First-principles data

| Compound | Functional | Remark | Result |
|---|---|---|---|
| vanadium dihydride (111) [Fm-3m]/Al5C3N(0001) [P63/mmc] | r2SCAN+rVV10 | - | shortest distance across 1.96 Å; interface dipole 1.07 eV |
| tantalum diboride (10-12) [P6/mmm] contact on calcium hydride iodide (001) [P4/nmm] | r2SCAN+rVV10 with HSE06 band edges | this method failed a lab check: a barrier's change between two metals on one substrate | electron barrier 0.74 eV; hole barrier 3.18 eV |
| ScAg4/silicon(001) interface | r2SCAN | - | interface energy 0.51 J/m² |
| I-42d AgAlSe2(101) on I-42d CuInSe2(101), fit 4 | HSE06 | this method missed its lab check | valence offset (film less substrate) -0.67 eV; conduction offset (film less substrate) 0.90 eV |
| ZrGa2/c-BN(001) interface | r2SCAN with HSE06 band edges | this method failed its lab check | electron barrier 3.13 eV; hole barrier 2.65 eV |
| La4Ti3O12(01-12) [R-3] covered by indium monoselenide (0001) [P63/mmc] | r2SCAN+rVV10 with HSE06 band edges | - | valence offset (film less substrate) 0.03 eV; conduction offset (film less substrate) -3.34 eV |
| Pm-3m NbO(100) on P212121 BaGeO3(001) | r2SCAN+rVV10 | - | shortest distance across 2.00 Å; interface dipole 1.47 eV |
| amorphous Ga0.7Ta0.3O1.54N0.17 on SiGe | dielectric-dependent PBE0 | a learned potential made the glass; this method failed its lab check | calculated insulator gap 4.976 eV |
| MgLa/6H-SiC(000-1) interface | r2SCAN with HSE06 band edges | this method failed its lab check | electron barrier 1.68 eV; hole barrier 1.23 eV |
| InxGa1−xSb (x = 0.4375)/gallium antimonide heterojunction, strained to GaSb (001) | HSE06 with spin–orbit coupling | - | electron barrier from the first layer into the second 0.124 eV; hole barrier from the first layer into the second 0.139 eV; calculated first layer's gap 0.326 eV; calculated second layer's gap 0.589 eV |
| monolayer WS2 on NiAl(110) | r2SCAN+rVV10 with HSE06 band edges | this method failed a lab check: a barrier's change between two contacts, against spectra | electron barrier 0.707 eV; hole barrier 1.36 eV |
| potassium(110) in contact with magnesium fluoride (100) (rutile type) | r2SCAN+rVV10 | this method failed its lab check | work of separation 0.34 J/m²; work of adhesion (at most twice the metal's surface energy) 0.26 J/m²; contact angle 0 degrees |
| ZrSi on Si(110), with segregated S | r2SCAN | - | interface energy 1.09 J/m² |
| gallium arsenate (0001) [P3121]/neodymium oxide (0001) [P-3m1] | r2SCAN+rVV10 | - | work of separation 1.76 J/m²; shortest distance across 1.81 Å; interface dipole 1.33 eV |
| lanthanum gallate (001) [Pnma] covered by strontium manganite (110) [Pm-3m] | r2SCAN+rVV10 with HSE06 band edges | - | valence offset (film less substrate) 0.21 eV; conduction offset (film less substrate) -3.34 eV |
| Pt3W on top of alumina | r2SCAN with HSE06 band edges | a learned potential made the glass; doubtful | hole barrier 3.259 eV |